V3C (Pmmn, no. 59) by DFT-r2SCAN → DOS at the Fermi level 0.56 per eV per atom
WRu2Pt4 (C2/m, no. 12) by DFT-r2SCAN → DOS at the Fermi level 0.96 per eV per atom
La2Pd4Ga3Sn (P-4m2, no. 115) by DFT-r2SCAN → DOS at the Fermi level 0.57 per eV per atom
Mn4Pd5Pt (C2/m) by DFT-r2SCAN → DOS at the Fermi level 0.34 per eV per atom
MoFe2Ni (P4/mmm) by DFT-r2SCAN → DOS at the Fermi level 0.62 per eV per atom
K3AgU2S6 (C2/m) by r²SCAN+rVV10 → DOS at the Fermi level 0.15 per eV per atom
WMoNiP3 (C2/m, no. 12) by DFT-r2SCAN → DOS at the Fermi level 0.41 per eV per atom
CuZn2In (P21/m) by DFT-r2SCAN → DOS at the Fermi level 0.29 per eV per atom
SrPd4BiAs2 (P4/mmm, no. 123) by DFT-r2SCAN → DOS at the Fermi level 0.43 per eV per atom
Zr2TeSe2 (Immm, no. 71) by r²SCAN+rVV10 → DOS at the Fermi level 0.50 per eV per atom
Mg4In15Sn (P4/mmm, no. 123) by DFT-r2SCAN → DOS at the Fermi level 0.36 per eV per atom
AgAuP4 (Cmmm, no. 65) by DFT-r2SCAN → DOS at the Fermi level 0.24 per eV per atom
RuV3S6 (P6322, no. 182) by DFT-r2SCAN → DOS at the Fermi level 0.23 per eV per atom
Y6BTe5 (C2/m, no. 12) by r²SCAN+rVV10 → DOS at the Fermi level 0.49 per eV per atom
Y3MnPt12 (P4/mmm, no. 123) by DFT-r2SCAN → DOS at the Fermi level 0.80 per eV per atom
Hf3Zr3RhBi2 (P-62m, no. 189) by DFT-r2SCAN → DOS at the Fermi level 0.60 per eV per atom
VMnNi2 (P4/mmm, no. 123) by DFT-r2SCAN → DOS at the Fermi level 0.38 per eV per atom
Hf2InC (R3m, no. 160) by DFT-r2SCAN → DOS at the Fermi level 0.21 per eV per atom
Ca3Ga3Si (C2/m) by DFT-r2SCAN → DOS at the Fermi level 0.52 per eV per atom
Pd3AuAl4 (R3, no. 146) by DFT-r2SCAN → DOS at the Fermi level 0.19 per eV per atom
ScMg8Pd6 (R-3, no. 148) by DFT-r2SCAN → DOS at the Fermi level 0.37 per eV per atom
ScNiPdGa (F-43m, no. 216) by DFT-r2SCAN → DOS at the Fermi level 0.52 per eV per atom
CaGdNi2Zn (Imm2, no. 44) by DFT-r2SCAN → DOS at the Fermi level 0.41 per eV per atom
BaMg2Au2Ga2 (R-3m, no. 166) by DFT-r2SCAN → DOS at the Fermi level 0.58 per eV per atom
Y3Ni4Ge4 (Immm, no. 71) by DFT-r2SCAN → DOS at the Fermi level 0.62 per eV per atom
BaMg2Ag2In2 (R-3m, no. 166) by DFT-r2SCAN → DOS at the Fermi level 0.35 per eV per atom
Y7AsS5 (Cmcm, no. 63) by DFT-r2SCAN → DOS at the Fermi level 0.45 per eV per atom
Ag3Zn6Ga2 (C2/m, no. 12) by DFT-r2SCAN → DOS at the Fermi level 0.27 per eV per atom
La2Pd6GaB (Pmmn, no. 59) by DFT-r2SCAN → DOS at the Fermi level 0.42 per eV per atom
AgZnSn (C2/m, no. 12) by DFT-r2SCAN → DOS at the Fermi level 0.29 per eV per atom
CaMnCoGe2 (I-4m2, no. 119) by DFT-r2SCAN → DOS at the Fermi level 0.32 per eV per atom
Mg6RhPd (I4/mmm, no. 139) by DFT-r2SCAN → DOS at the Fermi level 0.34 per eV per atom